{"compound": "TaPd11Sn4", "space_group": "P4/mmm", "system": "middle pair", "method": "PET-OMat-S (machine-learned potential)", "pair binding energy (negative = bound) [eV]": 0.176}